DFT results

According to r²SCAN, AgGaIn in Fmmm has a magnetic moment per atom of 0.00 μ_B/atom.
According to r²SCAN, MgSnVO3F3 in P21 (remark: the magnetic order is undecided) has a magnetic moment per atom of 0.22 μ_B/atom.
At the HSE level, CuHgInTe3 in C2221 shows a magnetic moment per atom of 0.00 μ_B/atom.
According to r²SCAN, Be₂SiW₅ in I4/mcm has a magnetic moment per atom of 0.00 μ_B/atom.
At the r2SCAN+U level, m-LaO₄V shows a magnetic moment per atom of 0.00 μ_B/atom.
According to r²SCAN, BeSiS3 in Pmna has a magnetic moment per atom of 0.00 μ_B/atom.
According to r²SCAN, As₇Cd₄CeLiMgSr₃ in R3m (remark: the magnetic order is undecided) has a magnetic moment per atom of 0.00 μ_B/atom.
According to r²SCAN, AgInS₂ in R3m has a magnetic moment per atom of 0.00 μ_B/atom.
At the r2SCAN+rVV10 level, Ba2PtIn2As3 in P-6m2 shows a magnetic moment per atom of 0.00 μ_B/atom.
According to r2SCAN+rVV10, N₂Na₂Ta in R3̄m has a magnetic moment per atom of 0.00 μ_B/atom.
According to r²SCAN, Mg₄O₃₀Zr₁₃ in P1̄ has a magnetic moment per atom of 0.00 μ_B/atom.
At the r²SCAN level, Ca2LuO2N in I4/mmm shows a magnetic moment per atom of 0.00 μ_B/atom.
At the r²SCAN level, FeBe2Al4 in Cmcm shows a magnetic moment per atom of 0.00 μ_B/atom.
At the r²SCAN level, GaIn₅Li₆Ni₃O₁₅ in C2/c shows a magnetic moment per atom of 0.00 μ_B/atom.
At the r²SCAN level, Co₅Pt in Cmmm shows a magnetic moment per atom of 1.65 μ_B/atom.
According to r2SCAN+rVV10, 1T-GeS2 in P-3m1 has a magnetic moment per atom of 0.00 μ_B/atom.
According to HSE, MoO₄Pb in I4₁/amd has a magnetic moment per atom of 0.00 μ_B/atom.
According to r²SCAN, Ba₇Bi₈O₂₄ in I4̄ has a magnetic moment per atom of 0.00 μ_B/atom.
According to r²SCAN, I₄SbSc₄Se in P2/m has a magnetic moment per atom of 0.00 μ_B/atom.
At the r²SCAN level, GeLi₂O₈V₂ in P4̄ shows a magnetic moment per atom of 0.00 μ_B/atom.
According to r²SCAN, PbSn2O5 in Pbam has a magnetic moment per atom of 0.00 μ_B/atom.
At the r²SCAN level, Lu₂MoO₆ in P2/c shows a magnetic moment per atom of 0.00 μ_B/atom.
According to GGA-PBEsol, AgPt₂Ra₂ in Immm has a magnetic moment per atom of 0.00 μ_B/atom.
At the r²SCAN level, wurtzite BrLi in P6₃mc shows a magnetic moment per atom of 0.00 μ_B/atom.
At the r2SCAN+rVV10 level, Ti3Rh3SiP2 in P-62m shows a magnetic moment per atom of 0.00 μ_B/atom.
According to r2SCAN+rVV10, La₅O₆Te₃Y in Imm2 has a magnetic moment per atom of 0.00 μ_B/atom.
At the r²SCAN level, K₂NbO₆Ta in R3m shows a magnetic moment per atom of 0.00 μ_B/atom.
At the r²SCAN level, TaO(AsO4) in Cmc21 shows a magnetic moment per atom of 0.00 μ_B/atom.
According to r²SCAN, CoFe₂S₃ in Pmmn has a magnetic moment per atom of 0.00 μ_B/atom.
According to r²SCAN, CdCu₂S₂Se₂Si in C2 has a magnetic moment per atom of 0.00 μ_B/atom.
According to r2SCAN+U, Ag₄Co₂MnNiO₈ in P2/m (remark: the magnetic order is undecided) has a magnetic moment per atom of 0.06 μ_B/atom.
At the r²SCAN level, In₁₆O₁₇ in I4̄m2 shows a magnetic moment per atom of 0.00 μ_B/atom.